DFT results

Formula	Space group	Case	Functional	Remark	Result
perovskite-phase SrTiO3 with La occupying 1 of the Sr sites and Al occupying 1 of the Ti sites in 4 formula units	-	lowest arrangement found, (001) film at +1% biaxial strain, space group P1, pseudocubic axes a ≤ b	r2SCAN+rVV10	not checked against measurements; for one orientation of the dopants	a-axis lattice constant 3.904 Å; cell length b 3.904 Å; c-axis lattice constant 3.847 Å; volume per f.u. 58.62 Å³; average inter-octahedral bond angle at the shared anions 170.7 deg; largest departure of a unit-cell angle from 90° 0.1 deg
glassy Ga2O3	-	metal with a share of the trapped electrons at interstitial H (charge -1; with two electrons trapped on metals)	LAK ΔSCF on r2SCAN geometries	not checked against measurements; a learned potential made the glass; without the cell's charged background, about 0.2 eV higher per unit of positive charge; most sites include a lasting rearrangement of the glass; most sites are probably less stable than at charge +1	mean Ga 2p core-level binding-energy shift over 29 Ga sites (relative to the Ga mean in the defect-free film) -0.58 eV; Ga 2p CLS (min. of 29 Ga sites, site BE minus average Ga BE in the defect-free film) -1.17 eV; highest gallium 2p binding-energy shift among the 29 sites occupied by gallium, with that element's mean in the defect-free film taken as zero 0.11 eV; avg. ΔBE(Ga 2p) (20 sites bonded to 3 O, vs. mean Ga BE of the defect-free film) -0.60 eV; avg. ΔBE(Ga 2p) (8 sites bonded to 4 O, vs. mean Ga BE of the defect-free film) -0.60 eV
bare buckled-dimer Si(100)-p(2×2) + F (5.1 nm⁻²)	-	recoil ejection of F from the surface, kick along the outward normal to the F atom, which has 1 F-Si bond to the surface and is outermost, 1.18 nm² cell at 0 K, one trajectory after a recoil of 6.887 eV	r2SCAN molecular dynamics	-	mag. moment on the F (atomic spheres, 6.74 fs) 0.00 Bohr magnetons; mag. moment on the F (atomic spheres, 14.88 fs) 0.00 Bohr magnetons; mag. moment on the F (atomic spheres, 25.3 fs) 0.34 Bohr magnetons; mag. moment on the F (atomic spheres, 36.26 fs) 0.49 Bohr magnetons; mag. moment on the F (atomic spheres, 52.2 fs) 0.54 Bohr magnetons
4H-SiC	P63mc	interstitial Pt	HSE06	a lower state may be missing; spin-orbit coupling matters here, and is left out; less sure for a partly filled d or f shell; the host's gap may be too narrow; this method missed its lab check	E(2+/+) - E_VBM 0.71 eV; E_CBM - E(2+/+) 2.43 eV; E(+/0) - E_VBM 1.00 eV; E_CBM - E(+/0) 2.14 eV
dissociative attachment of a free electron to RhClBr2 (gas phase, products RhBr2⁻ and Cl)	-	-	PBE0-D3(BJ)//ωB97X-D3(BJ)	not checked against measurements; a ground state's spin is unsure	0 K thermochemical threshold energy -1.16 eV
β-Ga2O3 (C2/m) with F on 2.78% of the O sites (1.6×10²¹ cm⁻³)	-	periodic array of neutral dopants, site beside 3 Ga (1 of them tetrahedral), at the undoped r2SCAN lattice, site symmetry m, no spin-orbit coupling	HSE06 on r2SCAN geometries	not checked against measurements; another form is close in energy, and other methods may prefer it	ΔEV on doping (host-core aligned) -0.048 eV; remaining spectral weight at the top of the valence band 93 %; atom-projected weight of F at the valence band edge EV 0.1 %; energy shift of the bottom of the conduction band on doping, with the cores of the host atoms lined up -0.288 eV; unfolded spectral weight of the conduction band minimum 99 %; fluorine character of the conduction band edge 0.8 %
a-SiO2 with OH coverage of 4.1 nm⁻²	-	surface Si atom (bonded to 3 O, and to F of the adsorbate; 1.2 Å below the adsorbate-free surface's top heavy atom; one of 2 alike) beside reacted NF3 (split into FNO (with O from the slab, with no bond to the surface) and 2 × F (on Si)), coverage 0.69 per nm²	HSE06 ΔSCF on r2SCAN+rVV10 geometries	its lab check passed, but had no case like this; one small patch, and a learned potential made the glass; the surface is metastable, as it has a lower form; other products may be lower	Si 2p3/2 XPS binding energy referred to the vacuum level of the surface before adsorption and calibrated to a single measured peak 109.26 eV; Si 2p3/2 core-level shift with respect to the substrate line 0.34 eV
bare W(110)	-	reaction [C4H10O3Si]H* + MoCl5 → [C4H10O3Si]MoCl4* + HCl at a full inhibitor layer of butyltrihydroxysilane (bound by Si(nBu)(OH)3 → SiC4H11O3* + ½ H2; 5.4 per nm²), less one molecule per cell,, 1.48 nm² cell	r2SCAN+rVV10	not checked against measurements; the reference layer relaxed to a lower form; the separated products may be too high	ΔE_rxn (separated reactants → separated products) -1.65 eV
amorphous InGaZnO4 of low density (5.24 g/cm³)	-	11 non-hydroxyl O atoms (those within 4 Å of the defect) at interstitial H (charge +1; as a hydroxyl; nearest metals Zn at 2.4 Å, In at 2.6 Å, In at 2.9 Å, In at 3.1 Å and Ga at 3.2 Å)	r²SCAN	not checked against measurements; a learned potential made the glass; without the cell's charged background, about 0.2 eV higher per unit of positive charge	average initial-state O 1s core-level binding energy shift relative to the same atoms in the defect-free structure 0.15 eV
CH3CH2OH(ad) → CH3CHOH(ad) + H(ad) on EtCp/Ru(0001) (EtCp precoverage 1.9 × 10¹⁴ cm⁻²)	-	1.59 nm² cell	harmonic transition-state theory on RPBE//rev-vdW-DF2	the reactant is unbound in this method, so this means little	log10 k_fwd (s⁻¹) at 200 °C 1.8; log10 k_fwd (s⁻¹) at 300 °C 3.7; log10 k_fwd (s⁻¹) at 400 °C 5.1
the reaction Ru(tmm)(CO)3* → Ru(tmm)(CO)2* + CO* on Ru/Si-terminated CsCl-type RuSi(110)	-	tmm: trimethylenemethane	harmonic transition-state theory on RPBE//rev-vdW-DF2	the saddle is mainly another motion than the bond's breaking; the reactant is unbound in this method, so this means little	log10 k_fwd (s⁻¹) at 200 °C -3.2; log10 k_fwd (s⁻¹) at 300 °C -0.6; log10 k_fwd (s⁻¹) at 400 °C 1.2
the gas-phase oxidative addition Co(CH2CHCH2)(CO)2 + SiH2Cl2 → Co(CH2CHCH2)(SiH2Cl)Cl(CO)2	-	-	ωB97X-D3(BJ)	a species has a lower, rearranged form	molar reaction entropy ΔrS at T = 298 K and p = 1 bar -180.0 J/(mol K); zero-point vibrational energy contribution to the heat of reaction 7.9 kJ/mol
(001)-oriented polar orthorhombic Hf0.5Zr0.5O2 (space group Pca2_1) between short-circuited (110)-oriented tungsten electrodes	-	8 cation planes thick, ordered alloy, bcc W strained to fit the film, abrupt single-domain model, polarization counted from cubic fluorite, with La in place of all the outermost cations and 1/2 O removed for each outermost cation at its top interface, polarized toward the top interface, at the interface that the polarization points toward	r2SCAN+rVV10	not checked against measurements; the film reconstructed here	out-of-plane separation Δz between the film's outermost cations and the electrode's terminating plane 2.97 Å; electrode rumpling (first atomic layer) 0.41 Å; Bader charge per unit area of the electrode half nearer the interface -1.46 e/nm²; average Bader charge of the film's outermost O atoms -1.27 e; Δz_max of the film's O beyond its outermost cations 0.78 Å
amorphous 3:1:2 indium-gallium-zinc oxide	-	O atom (bonded to 3 In and 1 Zn; 3.78 Å from the defect) at an O vacancy (charge 0; the missing O was bonded to 2 In, 1 Ga and 1 Zn; nearest metals In at 1.5 Å, In at 1.7 Å, Ga at 2.3 Å, Zn at 2.9 Å and Ga at 3.4 Å)	LAK on r2SCAN geometries	such values missed their lab check; a learned potential made the glass; includes a lasting rearrangement of the glass	electric quadrupole coupling constant C_Q of the O-17 nucleus -1.71 MHz
amorphous 1:1:2 indium-gallium-zinc oxide	-	O atom (bonded to 1 In and 3 Zn; 3.03 Å from the defect) at an O vacancy holding one H (charge +1; as H on metal; the missing O was bonded to 1 In, 1 Ga and 2 Zn; nearest metals Zn at 1.9 Å, Ga at 1.9 Å, In at 2.2 Å, Zn at 2.4 Å and In at 3.4 Å)	r²SCAN	not checked against measurements; a learned potential made the glass; without the cell's charged background, about 0.2 eV higher per unit of positive charge; with the core hole its sign may differ	initial-state oxygen 1s core-electron binding energy minus its mean value in the film without defects -0.23 eV; initial-state oxygen 1s core-electron binding energy minus that of the same atom without the defect -0.05 eV
cubic rhodium aluminide (RhAl)	Pm-3m	diffusion of interstitial chlorine	r²SCAN	not checked against measurements; the small cell strains the interstitial, raising its energy; the small cell strains the saddle, raising its energy	Em (3D diffusion, without ZPE) 0.40 eV; zero-point-corrected energy barrier to three-dimensional migration 0.38 eV
TiB2	P6/mmm	W migration by the interstitial mechanism	RPBE on r2SCAN geometries	not checked against measurements; may not be converged with the cell's size	dissolution energy of W at the rate-limiting saddle point (reference: bulk tungsten) 14.29 eV
amorphous In-Ga-Zn oxide (In:Ga:Zn = 5:1:3)	-	O atom (bonded to 2 In, 1 Ga and 1 Zn at 1.93 to 2.37 Å), defect-free, quenched sample 4	r²SCAN	such values missed their lab check; a learned potential made the glass	electric quadrupole coupling constant C_Q of the O-17 nucleus -2.06 MHz; ηQ 0.23
cubic iridium (Ir)	Fm-3m	in uniaxial strain normal to (100), lateral lattice held	RPBE	-	true stress at 1.2% tensile strain 6.45 GPa; true stress at 3% tensile strain 15.2 GPa; true stress at 6% tensile strain 27.4 GPa; true stress at 9% tensile strain 36.8 GPa
N2H4* + F* → NH2NH* + HF* on Mo(110)	-	-	optB88-vdW//rev-vdW-DF2	the same calculation in rev-vdW-DF2 missed its lab check; a lower minimum lies just before the saddle	E_act vs. separately adsorbed reactants 0.81 eV
amorphous HfO2 with 6.7×10¹⁴ OH/cm²	-	reaction O-H* + HfCp2Cl2 → O-Hf(C5H5)Cl2* + CpH (HfCp2Cl2 = dichlorobis(cyclopentadienyl)hafnium) at a full inhibitor layer of bis(dimethylamino)dimethylsilane (bound by SiMe2(NMe2)2 + H* → SiC4H12N* + C2H7N; 1.7 per nm²), less one molecule per cell,, 1.19 nm² cell	rev-vdW-DF2//r2SCAN+rVV10	not checked against measurements; from a constrained structure, not a true saddle; one patch of a glass that a learned potential made	transition-state level, with the zero of energy at the separated reactants 1.10 eV; Ea from the adsorbed state 2.28 eV; ΔETS, inhibited minus uninhibited surface, each at its best site 1.52 eV
an isolated pair of neutral Si and Sc atoms	-	lowest electronic state found, spin-unrestricted	scalar-relativistic r2SCAN	-	net number of unpaired spins at a separation of 1 Å 1; net number of unpaired spins at a separation of 1.1 Å 1; net number of unpaired spins at a separation of 1.2 Å 1; net number of unpaired spins at a separation of 1.3 Å 1; net number of unpaired spins at a separation of 1.4 Å 1; net number of unpaired spins at a separation of 1.5 Å 1
gas-phase dissociative electron attachment e⁻ + CH2(SiMe3)2 → (CH3)3SiCHSi(CH3)3⁻ + H	-	parent molecule: bis(trimethylsilyl)methane	B2GP-PLYP-D3(BJ)//ωB97X-D3(BJ)	not checked against measurements	0 K thermochemical threshold energy 2.63 eV
decomposition of SiF4* into SiF3* and F* over the Mo/Si-terminated (110) facet of MoSi2 in its tetragonal phase	-	-	rev-vdW-DF2	DFT didn't follow the whole path	length of the breaking F-Si bond in the transition state 2.31 Å; ν‡ (magnitude of the imaginary frequency, fixed slab) 156 cm⁻¹; Q_ads^TS (Bader, net) -0.95 e; ZPE(TS) − ZPE(reactant state) -0.06 eV